Computed values

| crystal | symmetry | case | theory | result |
|---|---|---|---|---|
| orthorhombic TaNbP$_2$ | Pmm2, orthorhombic | -0.75% equibiaxial strain in (010) | PET-OMat-S (machine-learned potential) | lowest zone-centre optic mode frequency (negative when imaginary) 79.03 cm⁻¹ |
| monoclinic In$_2$Sc$_3$N$_5$ | C2/m, monoclinic | same cell size and shape as Y$_2$Sc$_3$N$_5$ | GGA-PBEsol | lowest zone-centre optic mode frequency (negative when imaginary) 112.1 cm⁻¹ |
| cubic Zr$_2$RuRh | Fm$\bar{3}$m, cubic | - | GGA-PBEsol | lowest zone-centre optic mode frequency (negative when imaginary) 138.8 cm⁻¹; e-ph coupling constant 0.638; electronic mean free path at T = 300 K 3.995 nm |
| trigonal Pt$_2$S$_2$SeTe | P3m1, trigonal | - | rVV10 | lowest zone-centre optic mode frequency (negative when imaginary) 32.18 cm⁻¹ |
| monoclinic scandium niobate | C2/m, monoclinic | - | MACE-MPA-0 (machine-learned potential) | lowest zone-centre optic mode frequency (negative when imaginary) 82.22 cm⁻¹ |
| tetragonal Al$_5$As$_3$Sb$_2$ | I$\bar{4}$m2, tetragonal | - | GGA-PBEsol | lowest zone-centre optic mode frequency (negative when imaginary) 52.24 cm⁻¹ |
| monoclinic YClBr$_2$ | C2/m, monoclinic | +2.25% equibiaxial strain in (001) | r2SCAN+D3(BJ) | lowest zone-centre optic mode frequency (negative when imaginary) 39.39 cm⁻¹ |
| trigonal barium zincate | P3$_1$21, trigonal | uniaxial strain ε = -3% along [1$\bar{1}$00] | GGA-PBEsol | lowest zone-centre optic mode frequency (negative when imaginary) 68.22 cm⁻¹ |